First-principles data

## monoclinic ordered Ag$_{2}$Sn$_{0.5}$Si$_{0.5}$S$_{3}$ [Cm, #8]
r2SCAN results
computed lowest direct bandgap: 0.465 eV